Simulation summary

gaseous Ti(NHMe)(NMe2)3, name: tris(dimethylamido)(methylamido)titanium | ωB97X-D3(BJ) | ZPE: 8.166 eV
gaseous MoCl5(OSiMe3)⁻, doublet, anion of: pentachloro(trimethylsiloxo)molybdenum | ωB97X-D3(BJ) | ZPE: 3.334 eV
gaseous InCl3(CO)⁻, doublet, in loosely held pieces, anion of: carbonyltrichloroindium | ωB97X-D3(BJ) | ZPE: 0.227 eV | harmonic frequency of the softest vibrational mode: 16 1/cm | highest harmonic vibrational frequency: 2220 1/cm